Computed values

Q: What does vdW-DF2 give for PhSH adsorbed on bare RuO2(110) (coverage 0.85 per nm², intact) (remark: at best metastable, as a reacted form is lower in r2SCAN+rVV10)?
A: The shortest S(adsorbate)-Ru(surface) bond length is 2.56 Å.

Task: estimate the HISS result for an O vacancy with added H near the interface of HfO2/SiO2 on Si0.75Ge0.25(001) strained to Si (0.1 Å into the amorphous SiO2 from interface 1, the upper (001) face of Si0.75Ge0.25 against SiO2) (remark: one site in one model; a metastable level in HSE06; the same calculation in HSE06 missed its lab check).
Answer: thermodynamic charge transition level ε(+1/0) referenced to the Si0.75Ge0.25 valence band maximum 0.77 eV and thermodynamic charge transition level ε(0/-1) referenced to the Si0.75Ge0.25 valence band maximum 0.88 eV

Task: estimate the r2SCAN on r2SCAN+rVV10 geometries result for the reaction Ta-O + NH3 → Ta-NH2 + H-O of one molecule with one Ta-O bond in amorphous-phase Ta2O5 (at one 2.04 Å bond picked for a low transition state, with the attacked Ta bonded to 6 O, and the leaving O to 2 Ta at an angle of 110° to the bond) (remark: barely checked against measurements; a learned potential made the glass; other bonds change too; probably about 0.2 eV too low, to judge by coupled cluster on molecules; the search is unsure in glasses with a metal; includes the molecule's move from another atom, where it may react more easily; the attacked bond doesn't fully break).
Answer: activation energy relative to the molecule's lowest-energy state next to the bond 0.65 eV

Task: estimate the transition-state theory on r2SCAN+rVV10 result for the reaction O-[C4H12NSi]* + CoCp2 → O-Co(C5H5)* + [C4H12NSi]C5H5 (CoCp2 = bis(cyclopentadienyl)cobalt) at a full inhibitor layer of bis(dimethylamino)dimethylsilane (bound by SiMe2(NMe2)2 + H* → SiC4H12N* + C2H7N; 2.1 per nm²), less one molecule per cell, on amorphous SiO2 with 4.1 OH per nm² (1.45 nm² cell, gas at 10 Pa) (remark: not checked against measurements; from a constrained structure, not a true saddle; one patch of a glass that a learned potential made; the reference layer relaxed to a lower form; the slab has a lower form; with estimated vibrations).
Answer: log10 of the first-order pre-exponential factor for reaction of the adsorbed species in s⁻¹ at 250 °C 11.2 and decadic logarithm of the rate coefficient in s⁻¹ for reaction out of the adsorbed state at 250 °C -20.5

Task: estimate the PBE0-D3(BJ)/SMD//B3LYP-D4 result for the conversion of SiHF2(GeH3) and H2O to SiF2(OH)(GeH3) and H2 in an aqueous medium (undissociated molecules at 1 mol/L in pure water, no explicit solvent) (remark: checked against only a few measurements).
Answer: G(products) − G(reactants) at 25 °C -87.2 kJ mol⁻¹

Task: estimate the scalar-relativistic r2SCAN result for an isolated neutral Ni–Y atom pair (lowest electronic state found, spin-unrestricted).
Answer: spin-squared expectation value ⟨S²⟩ at 0.6 Å 3.76, spin-squared expectation value ⟨S²⟩ at 0.7 Å 0.80, spin-squared expectation value ⟨S²⟩ at 0.8 Å 0.78, spin-squared expectation value ⟨S²⟩ at 0.9 Å 0.78, spin-squared expectation value ⟨S²⟩ at 1 Å 0.80 and spin-squared expectation value ⟨S²⟩ at 1.1 Å 0.83

Task: estimate the LAK on r2SCAN geometries result for SiGe (F-43m) with B on 1.56% of the Si sites (3.7×10²⁰ cm⁻³) (ordered alloy, periodic array of neutral dopants, at the undoped r2SCAN lattice, no spin-orbit coupling) (remark: the same calculation in HSE06 missed its lab check).
Answer: theoretical E_g(doped) − E_g(undoped), taken between host-like band edges -0.011 eV

Q: What does DLPNO-CCSD(T)/CBS//B3LYP-D4 plus ωB97M-V/SMD solvation give for the aqueous reaction H15FSi10 (SMILES F[Si]12[SiH2][SiH]3[SiH2][SiH]([SiH2][SiH]([SiH2]3)[SiH2]1)[SiH2]2) + H2O → H17FOSi10 (SMILES O[Si]1(F)[SiH2][SiH]2[SiH2][SiH]([SiH3])[SiH2][SiH]([SiH2]2)[SiH2]1) (undissociated molecules at 1 mol/L in pure water, no explicit solvent) (remark: checked against only a few measurements)?
A: The G(products) − G(reactants) at 25 °C is -49.3 kJ mol⁻¹.

Q: What does ωB97M-V//ωB97X-D3(BJ) give for gaseous SeCl3 (name: selenium trichloride)?
A: The AEA is 3.98 eV.

Q: What does hybrid DFT (HSE06) give for free-standing 2H-MoTe2 monolayer with Si at the Mo site (remark: such sites, shapes and spins missed their lab check)?
A: The nearest-neighbor distance of the Si atom (to Te) in the -1 charge state is 2.60 Å, the Bader partial charge on the Si atom, cell charge -1 is 0.67 e, the nearest-neighbor distance of the Si atom (to Te) in the -2 charge state is 2.59 Å and the Bader partial charge on the Si atom, cell charge -2 is 0.70 e.

Q: What does ωB97X-D3(BJ) give for the activated complex of the bimolecular gas-phase abstraction in which PtF6 and CH3 react to form PtF5 and CH3F (doublet path) (remark: spin-contaminated)?
A: The bond-breaking Pt···F distance is 1.85 Å, the Mayer bond index of the breaking Pt···F bond is 0.89, the length of the forming C–F bond is 4.70 Å and the Mayer bond order between the bond-forming C and F atoms is 0.00.

Task: estimate the transition-state theory on rev-vdW-DF2//r2SCAN+rVV10 result for HfI4 adsorbed on amorphous TiO2 with 4.1×10¹⁴ OH/cm² (1.46 nm² cell) (remark: not checked against measurements; one patch of a glass that a learned potential made).
Answer: k_B T² d ln k_des/dT for molecular desorption at 250 °C 1.72 eV, base-10 logarithm of the rate constant for desorption of the intact molecule in s⁻¹ at 150 °C -1.9, base-10 logarithm of the rate constant for desorption of the intact molecule in s⁻¹ at 250 °C 2.0, base-10 logarithm of the rate constant for desorption of the intact molecule in s⁻¹ at 350 °C 4.7 and base-10 logarithm of the rate constant for desorption of the intact molecule in s⁻¹ at 450 °C 6.6

Task: estimate the LAK result for an oxygen vacancy in a stack of (010)-oriented monoclinic ZrO2 between two TiN(001) electrodes (9.8 Å from the electrode's outer plane at interface 1, in the monoclinic ZrO2, at a site bonded to 3 Zr, 9.2×10¹³ per cm²) (remark: one site in one model; not checked against measurements).
Answer: formation energy with E_F at the electrode Fermi level, relative to O2 molecules 6.44 eV, scavenging energy to move this site's O into the electrode (negative if favourable) (on an inner site of the electrode's N in its middle plane, which is pushed towards the interface or into it) 8.07 eV, energy change on transferring O from this site to a pre-existing N vacancy in the gate metal (negative if favorable) 1.97 eV and reaction energy for moving this site's oxygen atom to the nearer interface (negative = exothermic) 0.86 eV

Q: What does LAK on r2SCAN geometries give for an O atom (bonded to 3 Ga at 1.84 to 1.92 Å) in amorphous In-Ga-Zn oxide (In:Ga:Zn = 1:2:1) (defect-free, quenched sample 2) (remark: such values missed their lab check; a learned potential made the glass)?
A: The ¹⁷O C_Q is 3.96 MHz.

Q: What does ωB97X-D3(BJ) give for gaseous SiF(NMe2)2⁻ (singlet, anion of: bis(dimethylamido)fluorosilicon)?
A: The Si–F distance is 1.699 Å, the center-to-ligand d_min(Si–N) is 1.792 Å, the longest centre–ligand distance r_max(Si–N) is 1.836 Å, the smallest ∠(F–Si–N) is 94 deg, the largest angle subtended at Si by F and N is 102 deg and the angle N-Si-N is 96 deg.

Q: What does DFT-PBEsol give for the Ru monomer on Cu(100) with a quarter of the first-layer atoms replaced by Mn (remark: functionals disagree on its spin; the added element's arrangement is assumed)?
A: The shortest distance to an Cu atom at the transition state of the lowest-barrier hop is 2.28 Å, the height h at the TS of the most favorable hop, above the top atom of the clean surface is 1.46 Å, the Bader charge at the transition state of the lowest-barrier hop is -0.26 e and the adatom spin moment magnitude (Hirshfeld) at the lowest-barrier hopping saddle point is 1.24 μB.